First-principles data

compound & case & method & remark & result \\
\hline
MgCp2 adsorbed on bare CoSi2(111), ending in a Si-Co-Si trilayer & undissociated, 0.91 molecules/nm² & r2SCAN+rVV10 & partly dissociated, with a bond stretched by over 18% & maximum change in C–H bond length upon adsorption 0.098 Å; largest change in C-C bond length on adsorption 0.052 Å \\
Mo(NtBu)2(NMe2)2 adsorbed on Ru(0001), with a quarter layer of O in hcp hollows (2×2) & undissociated, 0.57 molecules/nm² & r2SCAN+rVV10 & - & maximum change in C–H bond length upon adsorption 0.019 Å \\
Ru(EtCp)2 adsorbed on bare β-Mo2N(001) & undissociated, 0.69 molecules/nm² & r2SCAN+rVV10 & partly dissociated, with a bond stretched by over 18%; the surface is metastable, as it has a lower form & maximum change in C–H bond length upon adsorption 0.065 Å \\
Ta(NtBu)(NEt2)3 adsorbed on bare C54-TiSi2(001) & undissociated, 0.64 molecules/nm² & r2SCAN+rVV10 & partly dissociated, with a bond stretched by over 18%; the thin slab distorts; the surface is metastable, as it has a lower form; at best metastable, as a reacted form is lower in r2SCAN+rVV10; a bond of the surface opens & maximum change in C–H bond length upon adsorption -0.018 Å \\